At the rev-vdW-DF2 level, a neutral Pt-on-Br antisite in PtPBr [P3m1] (27-atom cell) shows a mean outward shift of the defect site's first shell of neighbours of 0.044 Å and a largest shift of a host atom of 0.071 Å.

At the r²SCAN level, a neutral O monovacancy (site 4 of 4) in HfTi₂VO₈ (hafnium titanium vanadium oxide) [Cmm2] (24-atom simulation cell) shows a mean outward shift of the defect site's first shell of neighbours of 0.341 Å and a largest shift of a host atom of 0.406 Å.

At the GGA-PBEsol level, a neutral Se monovacancy (site 3 of 3) in Sn₄Pb₂S₃Se₃ [Pm] (24-atom simulation cell) shows a mean outward shift of the defect site's first shell of neighbours of -0.121 Å and a largest shift of a host atom of 0.420 Å.

According to GGA-PBE, a neutral O monovacancy in chromatite (CrCaO₄) (36-atom simulation cell) has a mean outward shift of the defect site's first shell of neighbours of 0.320 Å and a largest shift of a host atom of 0.323 Å.

According to LDA, neutral antisite In on the P sublattice (site 2 of 4) in In₃P₂As [P3m1] (36-atom simulation cell) has a mean outward shift of the defect site's first shell of neighbours of 0.169 Å and a largest shift of a host atom of 0.214 Å.

At the GGA-PBEsol level, a neutral Al vacancy (site 1 of 2) in Al3BN4 [P-42m] (under +2.4% of biaxial strain in the (001) plane, 32-atom cell) shows a mean outward shift of the defect site's first shell of neighbours of 0.183 Å and a largest shift of a host atom of 0.204 Å.

According to GGA-PBE, neutral antisite As on the Ge sublattice (next to 6 Ge) in Ge₅As₃ [Pm3̄m] (32-atom simulation cell) has a mean outward shift of the defect site's first shell of neighbours of -0.002 Å and a largest shift of a host atom of 0.010 Å.

According to GGA-PBE, a neutral Bi monovacancy in Sc₂BiAlO₆ (scandium bismuth aluminum oxide) [R3] (40-atom simulation cell) has a mean outward shift of the defect site's first shell of neighbours of 0.021 Å and a largest shift of a host atom of 0.349 Å.

At the GGA-PBEsol level, a neutral In monovacancy in InP (indium phosphide) [I4̄m2] (32-atom simulation cell, +2% equibiaxial strain parallel to (001)) shows a mean outward shift of the defect site's first shell of neighbours of -0.298 Å and a largest shift of a host atom of 0.300 Å.

At the GGA-PBE level, neutral antisite Nb on the Co sublattice in cubic Laves phase Co₂Nb (24-atom simulation cell) shows a mean outward shift of the defect site's first shell of neighbours of 0.035 Å and a largest shift of a host atom of 0.115 Å.

At the r²SCAN level, a neutral S monovacancy in CoSbS [P2₁3] (24-atom simulation cell) shows a mean outward shift of the defect site's first shell of neighbours of -0.033 Å and a largest shift of a host atom of 0.362 Å.

At the GGA-PBEsol level, a neutral S vacancy in Bi2O2S [Fmmm] (25-atom cell) shows a mean outward shift of the defect site's first shell of neighbours of 0.016 Å and a largest shift of a host atom of 0.062 Å.

At the GGA-PBE level, a neutral O vacancy (site 3 of 5) in coesite (SiO2) [C2/c] (24-atom cell) shows a mean outward shift of the defect site's first shell of neighbours of -0.186 Å and a largest shift of a host atom of 0.190 Å.

According to GGA-PBEsol, a neutral Mn monovacancy in NaMnO₂ (sodium manganese oxide) [P1̄] (24-atom simulation cell) has a mean outward shift of the defect site's first shell of neighbours of 0.159 Å and a largest shift of a host atom of 0.669 Å.

At the GGA-PBE level, a neutral Al-on-Ga antisite in GaAlAs2 [Pmc21] (32-atom cell) shows a mean outward shift of the defect site's first shell of neighbours of -0.013 Å and a largest shift of a host atom of 0.017 Å.

At the GGA-PBE level, a neutral Ta monovacancy in ordered Ta₀.₅Nb₀.₅N [P6̄m2] (32-atom simulation cell) shows a mean outward shift of the defect site's first shell of neighbours of 0.078 Å and a largest shift of a host atom of 0.144 Å.

At the GGA-PBEsol level, a neutral Sb vacancy (next to 6 Au and 3 Cu) in AuCuSb [Pmm2] (24-atom cell) shows a mean outward shift of the defect site's first shell of neighbours of -0.145 Å and a largest shift of a host atom of 0.647 Å.

According to GGA-PBEsol, neutral antisite Sc on the Al sublattice in ordered Sc₀.₅Al₀.₅N [P4/mmm] (32-atom simulation cell) has a mean outward shift of the defect site's first shell of neighbours of 0.075 Å and a largest shift of a host atom of 0.086 Å.

At the PBE+D3(BJ) level, a neutral Sn monovacancy (site 4 of 4) in Sn₂S₂TeSe [P3m1] (36-atom simulation cell) shows a mean outward shift of the defect site's first shell of neighbours of -0.141 Å and a largest shift of a host atom of 1.156 Å.

At the GGA-PBE level, neutral antisite Ga on the P sublattice in Ga₄N₂PAs [P3m1] (32-atom simulation cell) shows a mean outward shift of the defect site's first shell of neighbours of 0.064 Å and a largest shift of a host atom of 0.200 Å.

According to GGA-PBEsol, a neutral Al monovacancy (site 2 of 2) in Al₂B₃N₅ [R3m] (40-atom simulation cell) has a mean outward shift of the defect site's first shell of neighbours of 0.065 Å and a largest shift of a host atom of 0.084 Å.

According to GGA-PBEsol, a neutral Sn monovacancy in cubic SnCs₂Br₆ (36-atom simulation cell) (remark: doubtful: the run may have ended in a false, metastable or unconverged electronic or spin state) has a mean outward shift of the defect site's first shell of neighbours of -0.171 Å and a largest shift of a host atom of 1.177 Å.

According to PBE+D3(BJ), a neutral S monovacancy (next to 3 Zr) in ordered Zr₀.₅Ti₀.₅S₂ [P3̄m1] (24-atom simulation cell) has a mean outward shift of the defect site's first shell of neighbours of 0.035 Å and a largest shift of a host atom of 0.036 Å.

At the GGA-PBEsol level, a neutral O monovacancy (site 5 of 9) in Pb₃Ti₂SnO₉ (lead titanium tin oxide) [Pm] (30-atom simulation cell) shows a mean outward shift of the defect site's first shell of neighbours of 0.125 Å and a largest shift of a host atom of 0.220 Å.